DFT results

| compound | symmetry | method | remark | energy of formation [eV/atom] |
|---|---|---|---|---|
| ordered Cd₀.₇₅Zn₀.₂₅Se₀.₅Te₀.₅ | P3m1, #156 | PBE+D3(BJ) | doubtful: it includes the strain energy of another functional's geometry | -0.43 |
| Ga5BAs6 | Pmm2 | DFT (PBEsol) | - | -0.20 |
| ordered In₀.₅Ga₀.₅As₀.₅Sb₀.₅ | R3m, #160 | r2SCAN meta-GGA | doubtful: it includes the strain energy of another functional's geometry | -0.23 |
| Ba₂AuSbTe₄ | Pmmm, #47 | DFT (PBEsol) | - | -0.65 |